DFT results

Calculations on a substitutional rhenium impurity at the aluminum site (4-fold site) in theta-Al$_2$O$_3$ (site fraction 1/12) with DFT (LDA) yield a net spin moment of the cell of 2.001 μB and a largest spin moment on one atom of 1.576 μB.
Calculations on a substitutional chlorine impurity at the sulfur site (site 7 of 8) in ordered Mg$_{0.25}$Zn$_{0.75}$S (P3m1, no. 156) (site fraction 1/24) with DFT-PBEsol (remark: doubtful) yield a net spin moment of the cell of 0.365 μB and a largest spin moment on one atom of 0.010 μB.
Calculations on Sn substituting for Ir in KPbIrH6 (P3m1) (12.5% Sn) with TASK yield a net spin moment of the cell of 1 μB and a largest spin moment on one atom of 0.212 μB.
With DFT-r2SCAN, we obtain for a neutral titanium interstitial in ordered Hf$_{0.5}$Ti$_{0.5}$O$_2$ (Pnc2, no. 30) (supercell size: 24 atoms) a net spin moment of the cell of 2 μB and a largest spin moment on one atom of 0.564 μB.
With r²SCAN+D3(BJ), we obtain for a substitutional lead impurity at the gallium site (site 4 of 4) in ordered GaSe$_{0.25}$S$_{0.75}$ (C2/m, no. 12) (site fraction 1/24) a net spin moment of the cell of 1 μB and a largest spin moment on one atom of 0.147 μB.
Calculations on a substitutional magnesium impurity at the sodium site in RuLa$_2$NaO$_6$ (P2$_1$/c, no. 14) (site fraction 1/4) with DFT-r2SCAN (remark: not the ground state) yield a net spin moment of the cell of 11 μB and a largest spin moment on one atom of 1.717 μB.
Calculations on a neutral iridium-on-tantalum antisite in IrTaO$_4$ (C2/m, no. 12) (supercell size: 48 atoms) with TM (remark: doubtful: the moment doesn't fit the electron count, so bands are partly filled on this k-mesh) yield a net spin moment of the cell of 0.672 μB and a largest spin moment on one atom of 0.232 μB.
Calculations on a substitutional oxygen impurity at the chlorine site in KCl (12.5% O doping) with DFT-r2SCAN yield a net spin moment of the cell of 1 μB and a largest spin moment on one atom of 0.783 μB.
Calculations on a substitutional zirconium impurity at the vanadium site in cryolite-type VNa$_3$F$_6$ (site fraction 1/4) with DFT-PBEsol yield a net spin moment of the cell of 7 μB and a largest spin moment on one atom of 1.869 μB.
Calculations on a substitutional vanadium impurity at the titanium site (site 2 of 2) in β-Ti$_4$Bi$_2$O$_{11}$ (site fraction 1/8) with DFT-PBEsol yield a net spin moment of the cell of 1 μB and a largest spin moment on one atom of 0.589 μB.
Calculations on a substitutional titanium impurity at the zinc site in hexagonal ZnS (site fraction 1/18) with DFT-PBEsol yield a net spin moment of the cell of 1.999 μB and a largest spin moment on one atom of 1.353 μB.
With DFT-r2SCAN, we obtain for a neutral arsenic interstitial in MnTlAsI$_6$ (P312, no. 149) (supercell size: 27 atoms) a net spin moment of the cell of 14 μB and a largest spin moment on one atom of 4.607 μB.
With r²SCAN+rVV10, we obtain for a neutral F vacancy (site 3 of 3) in MgCoF5 (C2/c) (28-atom cell) (remark: not the ground state) a net spin moment of the cell of 15 μB and a largest spin moment on one atom of 3.130 μB.
With DFT-PBEsol, we obtain for a substitutional rhenium impurity at the gallium site (site 2 of 2) in Ga$_4$CaO$_7$ (C2/c, no. 15) (site fraction 1/8) a net spin moment of the cell of 2 μB and a largest spin moment on one atom of 0.935 μB.
With r²SCAN+rVV10, we obtain for Be substituting for B (6-fold site) in alpha-B (R-3m) (1 in 48) a net spin moment of the cell of 1 μB and a largest spin moment on one atom of 0.252 μB.
Calculations on Ti substituting for Sb (site 1 of 4) in Ge2Sb4SeTe7 (Cm) (1 in 12) with r²SCAN+rVV10 yield a net spin moment of the cell of 1 μB and a largest spin moment on one atom of 1.019 μB.
Calculations on H substituting for O (4-fold site) in wolframite-type InVO4 (P2/c) (1 in 32) with DFT-HSE06 yield a net spin moment of the cell of 1 μB and a largest spin moment on one atom of 0.782 μB.
Calculations on Cu substituting for Si in SiN2 (Pa-3) (1 in 8) with DFT (LDA) yield a net spin moment of the cell of 1 μB and a largest spin moment on one atom of 0.386 μB.
With DFT (LDA), we obtain for a neutral selenium-on-silver antisite (site 2 of 2) in TiAg$_2$K$_2$Se$_4$ (C222, no. 21) (supercell size: 36 atoms) (remark: doubtful) a net spin moment of the cell of 0.147 μB and a largest spin moment on one atom of 0.024 μB.
Calculations on a neutral copper interstitial in CuRaB$_2$O$_5$ (C2, no. 5) (supercell size: 27 atoms) with PBEsol+SOC (remark: doubtful) yield a net spin moment of the cell of 1.984 μB.
With DFT-r2SCAN, we obtain for a neutral vacancy on the cadmium sublattice (site 3 of 6) in Cd$_6$MgS$_3$Te$_4$ (R3m, no. 160) (supercell size: 42 atoms) (remark: doubtful: the moment doesn't fit the electron count, so bands are partly filled on this k-mesh) a net spin moment of the cell of 0.744 μB and a largest spin moment on one atom of 0.113 μB.
With DFT-r2SCAN, we obtain for a neutral vacancy on the calcium sublattice in CoCaNaH$_6$ (F$\bar{4}$3m, no. 216) (supercell size: 36 atoms) a net spin moment of the cell of 2 μB and a largest spin moment on one atom of 0.577 μB.
Calculations on Te substituting for Cl (site 2 of 2) in Rb4AuICl2 (P2/m) (1 in 8) with DFT-r2SCAN yield a net spin moment of the cell of 1 μB and a largest spin moment on one atom of 0.767 μB.
With r²SCAN+D3(BJ), we obtain for a substitutional iridium impurity at the germanium site (site 1 of 2) in GeS$_2$ (Fdd2, no. 43) (16.7% Ir doping) a net spin moment of the cell of 1 μB and a largest spin moment on one atom of 0.385 μB.